PBEsol gives a (100) slab of tetragonal Co2HfSi2 [I4/mmm] (film thickness 3.7 Å) a surface formation energy of 2.61 J/m². r2SCAN predicts that a (010) slab of monoclinic AlAs6GaIn4 [Cm] (film thickness 6.3 Å) has a surface formation energy of 0.66 J/m². PBEsol gives a (110) slab of orthorhombic GePbSSe [Pmn21] (film thickness 7.6 Å) a surface formation energy of 0.36 J/m². MACE-MPA-0 (machine-learned potential) gives a (11-20) slab of rhombohedral ordered GaP0.5As0.25Sb0.25 [R3m] (film thickness 4.1 Å) a surface formation energy of 0.48 J/m². PBE gives the (11-20) surface of WC-type NbN [P-6m2] (7.3 Å film) (remark: doubtful: it includes the strain energy of another functional's geometry) a surface formation energy of 2.87 J/m². PBE+D3(BJ) gives a (110) slab of tetragonal CuH2Li [I-42d] (film thickness 7.5 Å) (remark: doubtful: it includes the strain energy of another functional's geometry) a surface formation energy of 0.95 J/m². MACE-MPA-0 (machine-learned potential) predicts that the (11-20) surface of Cr3TaCN3 [P3m1] (6.9 Å film) has a surface formation energy of 1.72 J/m². MACE-MPA-0 (machine-learned potential) gives a (100) slab of tetragonal Al4Eu [I4/mmm] (film thickness 4.3 Å) a surface formation energy of 0.96 J/m². PET-OMat-S (machine-learned potential) gives a (110) slab of tetragonal NbRh [P4/mmm] (film thickness 10.0 Å) a surface formation energy of 2.27 J/m². LDA gives a (110) slab of orthorhombic BFeNi [Fmmm] (film thickness 5.3 Å) (remark: doubtful: it includes the strain energy of another functional's geometry) a surface formation energy of 3.01 J/m². PET-MAD-S 1.6 (machine-learned potential) predicts that a (11-20) slab of 2H-gallium arsenide (film thickness 6.0 Å) has a surface formation energy of 0.65 J/m². Experimentally, GaAs (zinc-blende, F-43m) has a surface energy of 0.86 J/m² ((110) face). revTPSS gives a (11-20) slab of rhombohedral ordered In0.4Ga0.4Al0.2Sb [R3m] (film thickness 9.0 Å) (remark: doubtful: it includes the strain energy of another functional's geometry) a surface formation energy of 0.40 J/m². PET-OMat-S (machine-learned potential) gives a (010) slab of monoclinic Al5InN6 [C2/m] (film thickness 13.3 Å) a surface formation energy of 3.09 J/m². PET-OMAD-S (machine-learned potential) predicts that a (11-20) slab of rhombohedral CHfNZr [R3m] (film thickness 9.7 Å) has a surface formation energy of 3.27 J/m². LDA predicts that a (11-20) slab of trigonal CTaW [P3m1] (film thickness 7.7 Å) (remark: doubtful: it includes the strain energy of another functional's geometry) has a surface formation energy of 3.95 J/m². PBE gives a (010) slab of orthorhombic ordered Zr0.5Ti0.5O2 [P21212] (film thickness 5.1 Å) a surface formation energy of 0.90 J/m².